DFT results

formula; space group; case; experiment; functional; remark; result
SiH3I; Cmc2_1, No. 36; at 4 GPa; -; HSE06+BSE; -; "binding energy of the first direct exciton 0.632 eV; energy of the lowest optically active exciton 4.368 eV; refractive index n at 589 nm with electron-hole interaction 2.281"
Sn2Pb5Si; P3m1; -; -; PBEsol; -; volume 36 Å^3/atom
Li3NaCl3Br; Pm-3m, No. 221; -; -; LDA; doubtful: it includes the strain energy of another functional's geometry; ΔH_mix relative to Li4Cl3Br (Pm-3m) and Na4Cl3Br (Pm-3m) 18.28 meV per atom
YSH; P6_3/mmc, No. 194; -; -; HSE06; -; volume 15 Å^3/atom
TiVWN3; P-6; -; -; PBEsol; without LO-TO splitting; ω_max(Γ) 630 1/cm
NiO; R-3m, No. 166; -2.25% uniaxial strain along [11-20], other dimensions held; -; PBEsol; -; "average nearest-neighbor distance ⟨d_NN⟩ 2.037 Å; minimum first-shell distance around Ni 2.037 Å; maximum first-shell bond length around nickel 2.060 Å"
SrSiF6; R-3, No. 148; -; -; DD-RSH-CAM; -; calculated band-gap energy 14.9 eV
Al2ZnGeN4; Pm, No. 6; -; -; optB86b-vdW; -; calculated direct band gap 1.419 eV
Mg2SSe; P-4m2, No. 115; -; -; DD-RSH-CAM; -; calculated band-gap energy 4.6 eV
SrRaBr4; R-3m, No. 166; -; -; PET-MAD-S 1.6+D3(BJ) (machine-learned potential); -; "C44 11.50 GPa; Hill-averaged Poisson ratio 0.378; isotropic aggregate V_P 2.837 km s⁻¹; transverse acoustic velocity v_T in polycrystalline form 1.258 km s⁻¹; elastic Debye temperature θ_D 127.1 K"
ilmenite SnCdO3; R-3, No. 148; -1.2% biaxial strain in the (10-10) plane; -; PET-MAD-S 1.6 (machine-learned potential); -; volume 13 Å^3/atom
CdCu2SiS4; Pmn21; on the lattice of MnCu2SiS4; unstrained CdCu2SiS4 (orthorhombic, Pmn21): band gap = 2.45 eV; DD-r2SCANH; -; calculated band-gap energy 2.6 eV
ZrCu2Cd; Fm-3m; -; -; HSE06; -; lowest optical phonon frequency at Γ (imaginary shown as negative) 133.5 1/cm
CuNi; Pmmn, No. 59; -; -; PBEsol+SOC; -; calculated band-gap energy 0.0 eV
Ba2CoAgC; P4/mmm; -; -; PBEsol; -; "C33 226.4 GPa; C44 10.41 GPa; Hill-averaged Poisson ratio 0.311; isotropic aggregate V_P 3.741 km s⁻¹; transverse acoustic velocity v_T in polycrystalline form 1.957 km s⁻¹; elastic Debye temperature θ_D 226.3 K"
MgLa2GaN; P4/mmm; -; -; SevenNet-l3i5 (machine-learned potential); -; "shear modulus (VRH average) 27.60 GPa; isotropic Young's modulus in the Voigt–Reuss–Hill (VRH) scheme 72.99 GPa; C11 119.1 GPa; C12 45.20 GPa; C13 45.16 GPa; C33 107.8 GPa"